Computed values

formula, symmetry, case, theory, result
Ba(SCN)Cl, P21/m, at 300 K, r2SCAN meta-GGA, lattice thermal conductivity within one 100 nm grain (b) 1.3 W/(m K)
KZnB3O6, P-1, temp. 300 K, r2SCAN meta-GGA, lattice thermal conductivity within one 100 nm grain (a) 2.2 W/(m K); lattice thermal conductivity within one 100 nm grain (b) 2.3 W/(m K); lattice thermal conductivity within one 100 nm grain (c) 2.5 W/(m K)
heidornite (Na2Ca3B5O8(SO4)2(OH)2Cl), -, temp. 300 K, r2SCAN meta-GGA, lattice thermal conductivity within one 100 nm grain (a) 1.6 W/(m K)
AgCO3, C2/c, temp. 300 K, r2SCAN meta-GGA, lattice thermal conductivity within one 100 nm grain (b) 4.2 W/(m K); lattice thermal conductivity within one 100 nm grain (c) 1.3 W/(m K)
K3NpO4(OH)2·2H2O, P21/c, at 300 K, r2SCAN meta-GGA, lattice thermal conductivity within one 100 nm grain (a) 0.86 W/(m K)
Cs2PtTeO6, P-3m1, temp. 300 K, r2SCAN meta-GGA, lattice thermal conductivity within one 100 nm grain (a) 0.56 W/(m K); lattice thermal conductivity within one 100 nm grain (b) 0.56 W/(m K); lattice thermal conductivity within one 100 nm grain (c) 20 W/(m K)
BaSO4, Pnma, temp. 300 K, r2SCAN meta-GGA, lattice thermal conductivity within one 100 nm grain (a) 1.1 W/(m K); lattice thermal conductivity within one 100 nm grain (b) 0.98 W/(m K); lattice thermal conductivity within one 100 nm grain (c) 0.83 W/(m K)
Zn2(BO3)(OH), P21, temp. 300 K, r2SCAN meta-GGA, lattice thermal conductivity within one 100 nm grain (a) 2.9 W/(m K); lattice thermal conductivity within one 100 nm grain (b) 4.4 W/(m K)
BaHf(PO4)2, P-3, temp. 300 K, r2SCAN meta-GGA, lattice thermal conductivity within one 100 nm grain (c) 1.1 W/(m K)
InAsO4·H2O, P-1, temp. 300 K, r2SCAN meta-GGA, lattice thermal conductivity within one 100 nm grain (a) 3.2 W/(m K); lattice thermal conductivity within one 100 nm grain (b) 4.0 W/(m K); lattice thermal conductivity within one 100 nm grain (c) 3.8 W/(m K)
CaGe(SO4)3, R3c, at 300 K, r2SCAN meta-GGA, lattice thermal conductivity within one 100 nm grain (a) 1.5 W/(m K); lattice thermal conductivity within one 100 nm grain (b) 1.5 W/(m K); lattice thermal conductivity within one 100 nm grain (c) 1.8 W/(m K)
Ba2(C3O3N3)(OCN), P-1, temp. 300 K, r2SCAN meta-GGA, lattice thermal conductivity within one 100 nm grain (a) 1.1 W/(m K); lattice thermal conductivity within one 100 nm grain (c) 0.66 W/(m K)